Calculated properties

a-InGaZnO<sub>4</sub> at a low density of 5.53 g/cm³, O atom (neighbours Ga at 1.81 Å (which has 4 O), In at 2.11 Å (6 O), In at 2.34 Å (5 O); 3.36 Å from the defect) at an O vacancy (charge +2; the missing O was bonded to 1 Ga and 2 Zn; nearest metals Zn at 2.3 Å, Ga at 2.3 Å, Ga at 3.0 Å, Zn at 3.2 Å and Ga at 3.8 Å) / LAK on r²SCAN geometries (remark: such values missed their lab check; a learned potential made the glass; includes a lasting rearrangement of the glass) / quadrupole coupling C_Q of ¹⁷O 4.45 MHz / field-gradient asymmetry η 0.69